Computed values

- lanthanum ruthenium phosphide LaRu2P2 (space group P21/m, #11): r2SCAN density 6.95 g/cm³, energy above competing phases 36 meV/atom, cohesive energy 5.78 eV/atom, states at Fermi level 0.42 per eV per atom
- copper gallium aluminum selenide Cu2GaAlSe4 (space group I-4, #82): r2SCAN density 5.17 g/cm³, energy above competing phases 1 meV/atom, cohesive energy 3.71 eV/atom
- lanthanum osmium iridium silicide La10Os7Ir3Si10 (space group Pmm2, #25): r2SCAN density 9.17 g/cm³, energy above competing phases 10 meV/atom, cohesive energy 6.29 eV/atom, states at Fermi level 0.58 per eV per atom
- tetragonal Fe2B (space group I4/mcm): r2SCAN density 7.41 g/cm³, energy above competing phases -28 meV/atom, cohesive energy 5.42 eV/atom, states at Fermi level 0.51 per eV per atom; vs experiment: density 7.3 g/cm³ (298 K)
- Y2C3N6 (space group R-3c, #167): r2SCAN density 2.77 g/cm³, energy above competing phases 7 meV/atom, cohesive energy 6.37 eV/atom
- iridium palladium antimonide IrPd3Sb4 (space group P-3m1, #164): r2SCAN density 10.17 g/cm³, energy above competing phases 56 meV/atom, cohesive energy 4.08 eV/atom, states at Fermi level 0.44 per eV per atom
- LiSr2Si3 (space group Fddd): r2SCAN density 3.07 g/cm³, energy above competing phases -17 meV/atom, cohesive energy 3.71 eV/atom, states at Fermi level 0.08 per eV per atom
- Sr-Cu-Al compound SrCu9Al4 (space group I4/mcm, #140): r2SCAN density 6.31 g/cm³, energy above competing phases -9 meV/atom, cohesive energy 3.91 eV/atom, states at Fermi level 0.42 per eV per atom